Computed values

* Hf4C3N (Pm-3m), substitutional yttrium on the hafnium site (Y_Hf) (next to 4 C and 2 N), 6.25% Y: DFT (r2SCAN) D(E) averaged from about 0.4 eV below to about 0.4 eV above EF 0.165 states/eV per atom
* RuCoSi2 (P4/mmm), Ge substituting for Si, 1 in 16: DFT (PBEsol) D(E) averaged from about 0.4 eV below to about 0.4 eV above EF 0.476 states/eV per atom
* LiAg2 (P-3m1), neutral oxygen interstitial defect (O_i), 27-atom cell: DFT (PBE) (remark: doubtful) D(E) averaged from about 0.4 eV below to about 0.4 eV above EF 0.244 states/eV per atom
* MnS2 (manganese disulphide) (Fd-3m): DFT-LDA D(E) averaged from about 0.4 eV below to about 0.4 eV above EF 0.513 states/eV per atom, largest single-site spin moment (m_max) 2.583 μB; vs expt.: MnS2 (pyrite, Pa-3): ordered moment 5 μB (for Mn)
* MoSn3S8 (R-3m): DFT (PBE) D(E) averaged from about 0.4 eV below to about 0.4 eV above EF 0.478 states/eV per atom
* TaNbC2 (P-3m1): DFT (PBEsol) D(E) averaged from about 0.4 eV below to about 0.4 eV above EF 0.220 states/eV per atom
* Hf5ZrCN5 (P1), O substituting for C, 1 in 4: DFT (PBEsol) D(E) averaged from about 0.4 eV below to about 0.4 eV above EF 0.289 states/eV per atom
* RuAl (R-3m), neutral Ru vacancy, under +1% of biaxial strain in the (111) plane, 32-atom cell: revPBE D(E) averaged from about 0.4 eV below to about 0.4 eV above EF 0.724 states/eV per atom